Calculated properties

| Crystal | Symmetry | Method | Density of states within about 0.2 eV of the Fermi level [states/eV per atom] |
|---|---|---|---|
| tetragonal CaNi₂P₂ | No. 139 | r2SCAN | 0.423 |